Crystal  Symmetry  System  Method  Result  experimental value
tetragonal scandium tantalate (ScTaO4)  P-4m2, tetragonal  -  PBEsol  unit-cell edge length a 3.486 Å; lattice constant c 5.147 Å; mass density 7.698 g/cm^3; average nearest-neighbor distance ⟨dNN⟩ 2.015 Å; shortest bond length from Ta to its first coordination sphere 1.978 Å; longest Ta–X distance (X = first-shell neighbor) 1.978 Å  -
CuGaW2O8  P2  +1.5% biaxial strain in the (100) plane  PBEsol  unit-cell edge length a 4.533 Å; lattice parameter b 5.720 Å; lattice constant c 5.012 Å; mass density 8.036 g/cm^3; average nearest-neighbor distance ⟨dNN⟩ 1.897 Å; shortest bond length from Cu to its first coordination sphere 2.066 Å  -
monoclinic PdPtGeSi  Pm, monoclinic  at 5 GPa  PBE  unit-cell edge length a 5.661 Å; lattice parameter b 3.579 Å; lattice constant c 6.121 Å; mass density 10.77 g/cm^3; average nearest-neighbor distance ⟨dNN⟩ 2.454 Å; shortest bond length from Pt to its first coordination sphere 2.420 Å  -
arsenolite (arsenic(III) oxide)  -  -  r2SCAN+D3(BJ)  unit-cell edge length a 10.91 Å; mass density 4.047 g/cm^3; average nearest-neighbor distance ⟨dNN⟩ 1.805 Å  a = 11.07 Å (cubic), density = 3.86 g/cm³ (arsenolite, 298 K)
trigonal NiZnGa2  P-3m1, trigonal  at 4 GPa  PBEsol  unit-cell edge length a 3.784 Å; lattice constant c 4.787 Å; mass density 7.370 g/cm^3; average nearest-neighbor distance ⟨dNN⟩ 2.389 Å; shortest bond length from Ga to its first coordination sphere 2.388 Å; longest Ga–X distance (X = first-shell neighbor) 2.913 Å  -
trigonal ordered Si0.5Ge0.25Sn0.25  P3m1, trigonal  +0.5% uniaxial strain along [0001]  r2SCAN  unit-cell edge length a 4.070 Å; lattice constant c 13.53 Å; mass density 4.236 g/cm^3; average nearest-neighbor distance ⟨dNN⟩ 2.473 Å; shortest bond length from Ge to its first coordination sphere 2.452 Å; longest Ge–X distance (X = first-shell neighbor) 2.565 Å  -
orthorhombic NaLaHf2O6  Amm2, orthorhombic  at 4 GPa  PBE  unit-cell edge length a 8.224 Å; lattice parameter b 5.723 Å; lattice constant c 5.765 Å; mass density 7.525 g/cm^3; average nearest-neighbor distance ⟨dNN⟩ 2.138 Å; shortest bond length from Na to its first coordination sphere 2.530 Å  -
orthorhombic Zr3Ta3Mo2Si4  Amm2, orthorhombic  -  r2SCAN  unit-cell edge length a 5.126 Å; lattice parameter b 8.746 Å; lattice constant c 8.937 Å; mass density 9.291 g/cm^3; average nearest-neighbor distance ⟨dNN⟩ 2.628 Å; shortest bond length from Ta to its first coordination sphere 2.619 Å  -